Calculated properties

tetragonal Mo5As4 [I4/m, no. 87] by PET-OMat-S (machine-learned potential) → volume 17.2 Å³ per atom
tetragonal InAl2P3 [I-4m2, no. 119] by HSE06@PBE → computed band gap 2.25 eV
monoclinic cadmium metastannate (CdSnO3) [C2/m, no. 12], neutral point defect v_Cd, 30 atoms per supercell, pure elements as reference by PBE → formation energy 4.88 eV
trigonal Mo2S3Se [P3m1, no. 156], point defect Sb_Se, on 1 of 4 sublattice sites by HSE06 (remark: doubtful) → net spin moment of the cell 0.500 μB, largest spin moment on one atom 0.101 μB
orthorhombic Ga3As2Sb [Imm2, no. 44] by HSE06@PBE → computed band gap 0.79 eV
monoclinic Pb3S2Se [P2/m, no. 10] by PBEsol → lattice constant a 7.312 Å, lattice constant b 4.222 Å, lattice constant c 10.34 Å
orthorhombic In2GaNAs2(100) slab [Imm2, no. 44], slab thickness = 3.9 Å by SevenNet-l3i5 (machine-learned potential) → surface energy 0.27 J/m²
orthorhombic HgZn2SeTe2 [Imm2, no. 44] by PBE → mean electron effective mass 0.04 electron masses
monoclinic Si5C3 [Pm, no. 6], neutral point defect v_Si (site 2 of 5), periodic cell with 32 atoms by PBEsol (remark: doubtful: a label or description may not fit the structure that was computed) → mean outward shift of the defect site's first shell of neighbours 0.351 Å
rhombohedral Sc2BiAlO6 [R3, no. 146] by LDA → volume 11.5 Å³ per atom
orthorhombic TiNbP2(100) slab [Imm2, no. 44], slab thickness = 6.6 Å by rev-vdW-DF2 → density of states within about 0.2 eV of the Fermi level 0.982 states/eV per atom
AlSb [F-43m] by PBEsol → lattice constant a 6.152 Å, density 4.243 g/cm³, mean distance to the nearest neighbour 2.664 Å, mean distance from Sb to its 4 nearest neighbours 2.664 Å [experimental value: a = 6.136 Å (sphalerite, 298 K), density 4.26 g/cm³ (cubic, 298 K)]
neighborite (sodium magnesium trifluoride), (001) facet, slab thickness = 5.3 Å by r²SCAN → ionization potential 8.18 eV
monoclinic MgCd2Hg3S6 [Cm, no. 8] by PET-OMAD-S (machine-learned potential) → shear modulus (Hill average) 15.73 GPa, Young's modulus (Hill average) 43.31 GPa, highest zone-centre vibration of the computed cell 331.8 cm⁻¹, energy of mixing from CdHgS2 and MgHgS2 in the R3m structure -0.128 meV/atom, Poisson's ratio (Hill average) 0.376, longitudinal speed of sound in a polycrystal 3.678 km/s
Cu3Ir [Pm-3m] by LDA → density of states within about 0.4 eV of the Fermi level 0.666 states/eV per atom, energy of mixing from Ir and Cu in the Fm-3m structure 125.6 meV/atom
tetragonal LaIrNiAs2(100) slab [P4/nmm, no. 129], slab thickness = 4.4 Å by PBE → surface energy 0.86 J/m²